DFT results

[PBEsol+SOC] Li2B2SeS3 in C2, No. 5 (remark: doubtful: it includes the strain energy of another functional's geometry): mixing energy relative to LiBSe2 and LiBS2 in the I-42d structure = 1.719 meV per atom